Simulation summary

At the PBEsol level, Cd$_{3}$ZnS$_{2}$Te$_{2}$ (space group R3m) (-0.5% biaxial strain parallel to (0001)) shows an energy relative to the unstrained cell of 0.400 meV/atom and a mean in-plane stress, positive in tension of -0.460 GPa. According to PET-OMat-S (machine-learned potential), Ba2BiTaO6 (space group R-3) (-2.4% uniaxial strain along [11-20]) (remark: doubtful: the cells may differ in a second way, such as a distortion that only some of them made, so their differences needn't come from the stated change) has an energy relative to the unstrained cell of 0.597 meV/atom and a uniaxial stress, positive in tension of -1.758 GPa. At the PBEsol level, UBa2P2O10 (space group C2/m) (+2.25% equibiaxial strain in (100)) shows an energy relative to the unstrained cell of 3.796 meV/atom and a mean in-plane stress, positive in tension of 1.671 GPa. At the PBEsol level, In$_{3}$PAs$_{2}$ (space group Imm2) (-1.6% biaxial strain parallel to (001)) shows an energy relative to the unstrained cell of 3.540 meV/atom and a mean in-plane stress, positive in tension of -1.312 GPa. At the PBEsol level, ordered Hf$_{0.75}$Zr$_{0.25}$O$_{2}$ (space group Amm2) (+3% biaxial strain parallel to (001)) shows an energy relative to the unstrained cell of 34.45 meV/atom and a mean in-plane stress, positive in tension of 16.01 GPa. According to r²SCAN, tetragonal thallium indium telluride (space group I4/mcm) (-2% biaxial strain parallel to (100)) has an energy relative to the unstrained cell of 4.346 meV/atom and a mean in-plane stress, positive in tension of -1.026 GPa. At the rigid-ion Morse (force field) level, ilmenite-type zinc tin trioxide (space group R-3) (uniaxial strain ε = -3% along [0001]) shows an energy relative to the unstrained cell of 6.534 meV/atom and a uniaxial stress, positive in tension of -6.242 GPa. At the PBEsol level, La$_{2}$CdPtO$_{6}$ (space group R-3) (uniaxial strain ε = +2.4% along [1-100]) shows an energy relative to the unstrained cell of 2.551 meV/atom and a uniaxial stress, positive in tension of 2.627 GPa. At the LAK level, TaTi$_{3}$C$_{2}$Ge$_{2}$ (space group Pmm2) (uniaxial strain ε = +1.6% along [001]) shows an energy relative to the unstrained cell of 2.306 meV/atom and a uniaxial stress, positive in tension of 3.635 GPa. At the HSE06 level, Ti$_{3}$Cu$_{2}$In$_{3}$ (space group P-62m) (+0.8% biaxial strain parallel to (0001)) (remark: doubtful) shows an energy relative to the unstrained cell of 1.248 meV/atom and a mean in-plane stress, positive in tension of 1.480 GPa. At the GFN1-xTB (tight binding) level, rhombohedral dibismuth triselenide (space group R-3m) (uniaxial strain ε = +1.5% along [1-100]) shows an energy relative to the unstrained cell of 0.922 meV/atom and a uniaxial stress, positive in tension of 0.776 GPa. At the PET-OMat-S (machine-learned potential) level, Ti$_{8}$C$_{2}$N$_{3}$ (space group C2/m) ((001)-plane biaxial strain: +1.5%, cell clamped out of plane) shows an energy relative to the unstrained cell of 7.034 meV/atom and a mean in-plane stress, positive in tension of 5.999 GPa. According to r²SCAN, In$_{3}$Ga$_{2}$P$_{2}$As$_{3}$ (space group Imm2) (-3.6% biaxial strain parallel to (010)) has an energy relative to the unstrained cell of 29.25 meV/atom and a mean in-plane stress, positive in tension of -5.268 GPa. According to LDA, Ga2SiSe (space group I-42d) (+4.5% shear strain between [100] and [001]) has an energy relative to the unstrained cell of 6.435 meV/atom and a shear stress of 2.014 GPa. According to PBEsol, scheelite-type potassium tetraoxotechnetate(VII) (space group I4$_{1}$/a) ((001)-plane biaxial strain: +1.6%, cell clamped out of plane) has an energy relative to the unstrained cell of 0.656 meV/atom and a mean in-plane stress, positive in tension of 0.732 GPa. At the MACE-MPA-0 (machine-learned potential) level, CuNbO3 (space group P21/c) (+1.6% biaxial strain in the (100) plane) shows an energy relative to the unstrained cell of 3.008 meV/atom and a mean in-plane stress, positive in tension of 2.565 GPa.